r²SCAN gives InBi (space group P4/nmm) a DOS near E_F (about ±0.4 eV) of 0.303 states/eV per atom.
r²SCAN gives BaSrRuTiO6 (space group P42/mmc, tetragonal) (remark: doubtful) a DOS near E_F (about ±0.4 eV) of 0.185 states/eV per atom and a largest atomic spin magnetic moment of 1.094 Bohr magnetons.
r²SCAN predicts that Nb3CB2 (space group Amm2, orthorhombic) has a DOS near E_F (about ±0.4 eV) of 0.369 states/eV per atom.
PBEsol gives Fe3PtNi8 (space group Pmmm, orthorhombic) a DOS near E_F (about ±0.4 eV) of 0.912 states/eV per atom, a spin polarization near E_F of -55.61 % and a largest atomic spin magnetic moment of 2.870 Bohr magnetons.
PBE predicts that AgAlTe2 (space group Pm) (remark: doubtful: the average over energy may be far from the value at the Fermi level itself, and can even change the other way) has a DOS near E_F (about ±0.4 eV) of 0.459 states/eV per atom.
PBE predicts that MnPtSe2 (space group P-3m1, trigonal) (in the MnPtTe2 lattice) has a DOS near E_F (about ±0.4 eV) of 0.751 states/eV per atom and a largest atomic spin magnetic moment of 4.215 Bohr magnetons.
PBEsol gives Nb2AsP (space group Cm, monoclinic) a DOS near E_F (about ±0.4 eV) of 0.268 states/eV per atom.
SCAN predicts that TiMoTe4 (space group P21/m, monoclinic) has a DOS near E_F (about ±0.4 eV) of 0.386 states/eV per atom.
PBE predicts that WMoN2 (space group P3m1, trigonal) (ε_biax = +1.5% in the (0001) plane, all other strains zero) has a DOS near E_F (about ±0.4 eV) of 0.401 states/eV per atom and a mean in-plane stress (negative in compression) of 10.25 GPa.
r²SCAN predicts that V3PdZn8 (space group P4/mmm, tetragonal) (remark: not the ground state) has a DOS near E_F (about ±0.4 eV) of 0.459 states/eV per atom, a spin polarization near E_F of -41.14 % and a largest atomic spin magnetic moment of 1.960 Bohr magnetons.
PBE predicts that Ru2IrNiSi8 (space group R3m, rhombohedral) (under 20 GPa pressure) has a DOS near E_F (about ±0.4 eV) of 0.328 states/eV per atom.
PBE+D3 predicts that Ga2B4N5As (space group P3m1, trigonal) (under 1.5 GPa pressure) has a DOS near E_F (about ±0.4 eV) of 0.188 states/eV per atom.